Cu2CdGeS2Se2 (No. 5); HSE06 hybrid DFT; V/N: 22 Å3/atom
PdCo2Ni2Si10 (No. 160), at 3 GPa; r2SCAN meta-GGA; calculated energy band gap: 0.0 eV
In5GaAl2N2P6 (No. 8), -1% uniaxial deformation along [001]; DFT (PBEsol); strain energy per atom: 0.589 meV/atom; axial stress under uniaxial loading (tensile positive): -0.832 GPa
Sr2IrPt3In4 (No. 115); HSE06 hybrid DFT; lowest zone-center optical phonon frequency (negative if imaginary): 33.33 cm-1
Mn4C2PSe (No. 187); MACE-MPA-0 (machine-learned potential) (remark: without LO-TO splitting); highest-frequency Γ mode without LO–TO splitting: 427 cm-1
BaCaGeS4 (No. 11); DFT-LDA (remark: doubtful: it includes the strain energy of another functional's geometry); ΔE_f: -1.6 eV per atom
KLaO2 (No. 194), at 10 GPa; PBEsol+D3(BJ); shear modulus (VRH average): 51.36 GPa; modulus of elasticity (Hill average): 135.5 GPa; elastic constant C11: 230.0 GPa; elastic constant C12: 112.0 GPa; elastic constant C13: 82.16 GPa
Mo2As3 (No. 12), -2% uniaxial deformation along [001]; DFT (PBEsol); density of states within about 0.2 eV of the Fermi energy: 0.404 states/eV per atom; strain energy per atom: 4.090 meV/atom; axial stress under uniaxial loading (tensile positive): -3.785 GPa
CTe2 (Pbcn), +1.6% biaxial strain in the (001) plane; rVV10; calculated energy band gap: 0.7 eV
HfZn3AlGa2 (C2/c); HSE06 hybrid DFT (remark: doubtful: it includes the strain energy of another functional's geometry); relative energy taking the C2/m atomic ordering with 67% unlike-species pairs as zero: 1.307 meV/atom
Ti3Al (No. 194), sheared by +3.6% between the [1-100] and [0001] axes; HSE06 hybrid DFT (remark: doubtful: the cells may be in different spin or electronic states, so their differences needn't come from the stated change); strain energy per atom: 4.010 meV/atom
C2H8CdI2N4S2 (No. 14); PBEsol+D3(BJ) (remark: doubtful: it includes the strain energy of another functional's geometry); ΔE_f: -0.4 eV per atom
CSe2 (Pbcn); SevenNet-0+D3(BJ) (machine-learned potential) (remark: doubtful: it relaxed to a cell whose proportions differ from the given one's by over 8%); V/N: 32 Å3/atom
SnReTe4 (No. 10); optB88-vdW; ΔE_f: 0.1 eV per atom
HfNbCS (No. 187); PBEsol+DMFT; max. long-lived d moment (PM state): 0.066 μB; max. d-shell μ_inst: 1.680 μB; quasiparticle mass enhancement: 1.062
LaPdAuSn2 (No. 129); vdW-DF-C09; density of states within about 0.2 eV of the Fermi energy: 0.405 states/eV per atom